Simulation summary

[DFT (r2SCAN)] hexagonal ReTc3 (P63/mmc, No. 194): theoretical Eg = 0.00 eV
[r²SCAN+rVV10] tetragonal Mg2PdIn2 (I4mm, No. 107): theoretical Eg = 0.00 eV